First-principles data

compound & symmetry & experimental value & method & result \\
\hline
TcHBrCl6 & P1 & - & r2SCAN+rVV10 & E(VB) − E(VB−1) in the spin channel of the valence-band maximum 0.22 eV \\
IrNb6Ta & #200 & - & r²SCAN & formation enthalpy -0.23 eV/atom \\
Ag3InMg2 & #164 & - & r²SCAN & elastic stiffness C11 139 GPa; elastic stiffness C12 52.8 GPa; elastic stiffness C13 39.1 GPa; elastic stiffness C33 151 GPa; elastic stiffness C44 25.8 GPa; elastic stiffness C14 -22.5 GPa \\
YMn4Se8 & R-3m & - & r²SCAN & electron occupation of the 4d subshell per yttrium atom 1.7; electron occupation of the 3d subshell per manganese atom 5.3; centre of gravity of the occupied Mn 3d states with respect to the Fermi energy -3.56 eV; electron occupation of the 4p subshell per selenium atom 4.7; centre of gravity of the occupied Se 4p states with respect to the Fermi energy -3.06 eV \\
USnSe3 & P21/m & - & r2SCAN+rVV10 & net magnetization 0.40 Bohr magnetons per atom \\
H4LiO14P4V & #2 & - & HSE & largest absolute integrated magnetization in any V atomic sphere 1.54 μB \\
TiTa3 & P4/mmm & - & r²SCAN & unscreened intraband plasma energy 6.25 eV; minimum unscreened plasma energy over polarizations 6.13 eV; lowest volume plasmon energy E_p 13.86 eV; Q_LSP (−ε′/ε″) at 633 nm 0.75; total solar absorptance of an opaque surface 34 %; T_vis of a 10 nm film 46 % \\
NaI & Fm-3m & band gap = 5.8 eV & HSE & calculated E_gap 4.78 eV \\
K2NpTe4Th & #10 & - & r2SCAN+rVV10 & V/N 36.2 Å^3/atom \\
Br8CeHg2K & #2 & - & r2SCAN+rVV10 & magnetization 0.028 T \\
Br5LiSnTl2 & #36 & - & r2SCAN+rVV10 & V/N 30.8 Å^3/atom \\
Lu7Pd2Te2 & #44 & - & r²SCAN & L* value 73; a* 2; CIELAB b* (+ yellow, − blue) 12; CIELAB chroma C* 12 \\
RhIr3ZnB3 & Pmmm & - & r²SCAN & worst-axis ρ_0λ 28.9 ×10⁻¹⁶ Ω m² \\
Ac2CN2O2 & #164 & - & r²SCAN & magnitude of the O quadrupole coupling constant 0.228 MHz; O NQR frequency ν_NQR (highest line) 0.068 MHz; main component V_zz of the EFG tensor at N 1.35 ×10²¹ V/m²; asymmetry parameter of the electric field gradient at N 0.00; magnitude of the N quadrupole coupling constant 0.668 MHz; N NQR frequency ν_NQR (highest line) 0.501 MHz \\
La2Y3 & #166 & - & r²SCAN & shear modulus of elasticity 21.9 GPa; elastic modulus 53.4 GPa; lateral contraction ratio ν 0.22; mass density 5.15 g cm⁻³; bulk modulus 31.5 GPa; universal anisotropic index 1.5 \\
Dy3NS3 & #62 & - & r²SCAN & elastic stiffness C11 126 GPa; elastic stiffness C12 44.9 GPa; elastic stiffness C13 48.3 GPa; elastic stiffness C22 166 GPa; elastic stiffness C23 56.9 GPa; elastic stiffness C33 97.9 GPa \\